Formula, Symmetry, Case, Method, Remark, Result
Ba4In2Te2S5, P4/mbm, -, r²SCAN+rVV10, -, highest phonon frequency 359 cm-1; highest longitudinal phonon frequency at gamma 359 cm-1; mean phonon frequency 137 cm-1; Debye temperature of the mean phonon frequency 263 K; widest phonon gap 80 cm-1; zero point energy 25.5 meV/atom
KYGeS4, P21, -, r²SCAN+rVV10, -, mean on site force constant (K) 25 N/m; mean on site force constant (Y) 122 N/m; mean on site force constant (Ge) 287 N/m; mean on site force constant (S) 129 N/m
copper magnesium scandium selenide (Cu3MgScSe4), P-43m, -, r2SCAN meta-GGA, signs depend on the cell's orientation, ions' part of the Pockels coefficient (r41) -0.42 pm/V
oldhamite (CaS), -, absolute temperature 600 K, r2SCAN meta-GGA, -, frequency below which heat is carried (50%) 127 cm-1; frequency below which heat is carried (90%) 206 cm-1
copper mercury indium telluride (CuHgInTe3), Cm, absolute temperature 300 K, r²SCAN+rVV10, -, lattice thermal conductivity (a) 1.6 W/(m K); lattice thermal conductivity (b) 2.1 W/(m K); lattice thermal conductivity (c) 1.6 W/(m K)
RbSbBrF3, P-1, -, r2SCAN meta-GGA, without LO-TO splitting, highest zone-center phonon frequency 550 cm⁻¹
IrPdB, Fdd2, -, r2SCAN meta-GGA, -, highest mode slope 3.8 cm-1/GPa; highest mode Gruneisen parameter 1.30; least Gruneisen parameter of modes from 50 cm-1 1.2; bulk modulus 248 GPa
magnesium aluminum selenide (MgAl2Se4), R-3m, hole carriers, r²SCAN + SOC, -, highest power factor over relaxation time (300 K) 3.9 ×10¹⁰ W/(m K² s); highest power factor over relaxation time (600 K) 15 ×10¹⁰ W/(m K² s); highest power factor over relaxation time (900 K) 29 ×10¹⁰ W/(m K² s)
magnesium gallium aluminum oxide (MgGaAlO4), P4122, -, r2SCAN meta-GGA, -, static dielectric constant 8.6
Ca2Si5N8, Cc, -, r2SCAN meta-GGA, -, elastic constant (C11) 328 GPa; elastic constant (C12) 128 GPa; elastic constant (C13) 105 GPa; elastic constant (C22) 322 GPa; elastic constant (C23) 100 GPa; elastic constant (C33) 276 GPa
intermetallic LaIrIn2, Cmcm, -, r2SCAN meta-GGA, has imaginary modes; without LO-TO splitting, highest zone-center phonon frequency 155 cm⁻¹
ordered Hf0.875Ti0.125O2, P-1, absolute temperature 600 K, r2SCAN meta-GGA, -, lattice thermal conductivity (a) 3.5 W/(m K); lattice thermal conductivity (b) 3.2 W/(m K); lattice thermal conductivity (c) 3.0 W/(m K)
VBSe3, R-3, absolute temperature 600 K, r²SCAN+rVV10, -, median speed (heat carriers along the best direction) 2.2 km/s; median lifetime (heat carriers along the best direction) 5.1 ps
sodium copper oxide (NaCuO), I4/mmm, -, r2SCAN meta-GGA, -, rms displacement along one axis at 298 K (Na) 0.113 Å; rms displacement along one axis at 298 K (Cu) 0.106 Å; rms displacement along one axis at 298 K (O) 0.101 Å
Sr3Sc(BO3)3, R-3, absolute temperature 600 K, r2SCAN meta-GGA, -, lattice thermal conductivity 1.3 W/(m K); isotopically pure lattice thermal conductivity 1.3 W/(m K); lattice thermal conductivity in 100 nm grains 1.2 W/(m K); lattice thermal diffusivity 0.43 mm²/s; isochoric heat capacity 2.94 MJ/(m³ K); heat capacity weighted anharmonic linewidth percent of frequency 5.8
yttrium gold oxide (YAuO3), Pbcm, conduction electrons, r²SCAN + SOC, -, highest power factor over relaxation time (300 K) 18 ×10¹⁰ W/(m K² s); highest power factor over relaxation time (600 K) 31 ×10¹⁰ W/(m K² s); highest power factor over relaxation time (900 K) 39 ×10¹⁰ W/(m K² s)